Computed values

## (C4H4N2)(C2I2) (space group P-1), (-111) surface
r2SCAN+rVV10 results
γ_surf: 0.17 J/m^2

## LiPrGe2 (space group Pnma), (103) surface
DFT (r2SCAN) results
γ_surf: 0.97 J/m^2

## monoclinic Mo4Lu2O15 (100) (space group P21/c)
DFT (r2SCAN) results
remark: may be polar
γ_surf: 0.83 J/m^2

## MAB phase Mn2AlB2 (space group Cmmm), (101) surface
DFT (r2SCAN) results
γ_surf: 2.12 J/m^2

## tetragonal RhNi2P (110) (space group I-42m), spin-paired calculation
DFT (r2SCAN) results
γ_surf: 1.21 J/m^2

## cubic V3Zr3C (100) (space group Fd-3m)
DFT (r2SCAN) results
γ_surf: 2.05 J/m^2

## CuSbAs2 (space group I-42d), (001) surface
r2SCAN+rVV10 results
γ_surf: 0.63 J/m^2

## orthorhombic WBa3N4 (210) (space group Pbca)
DFT (r2SCAN) results
γ_surf: 0.77 J/m^2